We ran rev-vdW-DF2 on MoO(C₆H₆)* → MoO* + C₆H₆* on Mo(110) (remark: this method puts whole depositions too far uphill) and found that its reaction energy (each species adsorbed separately) is 0.31 eV.
We ran r2SCAN+rVV10//rev-vdW-DF2 on conversion of surface-bound cyclo[C(CHC)CHCHCHCHCH] to cyclo[C(CHC)CHCCHCHCH] by O adatoms, with OH* as co-product, on Ru(10-11) (remark: not checked against measurements) and found that its reaction energy (each species adsorbed separately) is 0.79 eV.
When the reaction O-H* + Mo(PhEt)2 → O-Mo(PhEt)(PhEt·H)* (Mo(PhEt)2 = bis(ethylbenzene)molybdenum) at a full inhibitor layer of acetic acid (bound by AcOH + OH* → C2H3O2* + H2O; 5.4 per nm²) on amorphous Al2O3 with 7.2 OH per nm² (1.11 nm² cell) is calculated with HSE06-D3(BJ)//r2SCAN+rVV10 (remark: not checked against measurements; a spectator ligand has slipped on or left its metal; one patch of a glass that a learned potential made; the reference layer relaxed to a lower form; the slab has a lower form), the reaction energy (from the separated reactants to the adsorbed products) is 2.69 eV.
We ran HSE06-D3(BJ)//r2SCAN+rVV10 on the etch step (*O)SiF3 + HF(g) + H2O(g) → *OH + H2O(g) + SiF4(g) (HF breaking the last Si-O back bond, with H2O as the proton's relay; once the site has reacted with 2 HF) on a-SiO₂ with a free-OH surface coverage of 1.4 groups/nm² (at the silicon atom originally bound to fluorine at 1.56, 1.57 and 1.58 Å and to oxygen at 1.59 Å, with the 1.59 Å bond being cleaved, 1.45 nm² slab model) (remark: not checked against measurements; one patch of a glass that a learned potential made; one site of one small amorphous model; the surface is metastable, as it has a lower form) and found that its reaction energy (from the separated reactants to the separated products) is 0.03 eV, its reaction energy (from the separated reactants to the separated products, at the best site found) is -0.04 eV, its reaction energy (from the separated reactants to the adsorbed products, before desorption) is -0.97 eV and its desorption energy of both gaseous products is 1.00 eV.
We ran rev-vdW-DF2 on the reaction Ir(C2H4)2(Cp)* + H* → Ir(C2H4)2* + CpH* on Ir(211) (remark: this method puts whole depositions too far uphill) and found that its reaction energy (each species adsorbed separately) is -1.76 eV.